Computed values

CaMg5Zn2 in Immm
functional: r2SCAN
calculated band gap: 0.00 eV

BaHfAu2Ga2(11-20) slab in P-6m2, 4.4 Å film
functional: WC
calculated band gap: 0.00 eV

VAl12(001) slab in Im-3, 11.3 Å film
functional: HSE06
calculated band gap: 0.00 eV

La3CoAl3Si2(10-10) slab in P-62m, 12.2 Å film
functional: r2SCAN
calculated band gap: 0.00 eV

IrRhPd in P-3m1
functional: HSE06
calculated band gap: 0.00 eV

KIrF6(11-20) slab in R-3m, 7.6 Å film
functional: HSE06
calculated band gap: 1.95 eV

TiMo8 in C2/m, (010) surface, 8.8 Å film
functional: N12
calculated band gap: 0.00 eV

Sn2ZnO3 in Pmn21, sheet, 2 layers
functional: HSE12
calculated band gap: 2.74 eV

CsRh2As2 in I4/mmm, (100) surface, 8.0 Å film
functional: PBEsol
calculated band gap: 0.00 eV

InNiGe(110) slab in F-43m, 10.4 Å film
functional: LDA
calculated band gap: 0.00 eV

Fr2NiHF3 in Fmm2
functional: DD-r2SCANH
calculated band gap: 7.30 eV

Mo3Ga2B2 in Immm
functional: HSE06
calculated band gap: 0.00 eV

Pt3Ge2Si2(001) slab in C2/m, 5.0 Å film
functional: r2SCAN+SOC
calculated band gap: 0.00 eV

Nb3B2 in P4/mbm, (101) surface, 4.3 Å film
functional: HISS
calculated band gap: 0.00 eV
measured: bulk Nb3B2 (P4/mbm): band gap 0 eV (metallic, no gap)

Ra2TeF2 in I4/mmm, (100) surface, 6.6 Å film
functional: r2SCAN
calculated band gap: 0.00 eV

Hf2Ni4ZnGa(11-20) slab in P-3m1, 10.1 Å film
functional: vdW-DF3-opt2
calculated band gap: 0.00 eV